When a bilayer of boron phosphide on MoSSe (S-Mo-Se from the bottom) with its upper layer shifted 5/12 of the cell's long diagonal from AbA Ac stacking (sites lettered from the bottom, anions in capitals, strained to a common lattice, AbA Ba is at 1/3) is calculated with r²SCAN+rVV10 (remark: not checked against measurements), the ΔE relative to AbA Ba stacking is 0.44 meV per unit cell, the interlayer spacing d (between the facing atomic planes) is 3.634 Å and the electrostatic potential jump from the vacuum below to the vacuum above is 837.5 mV.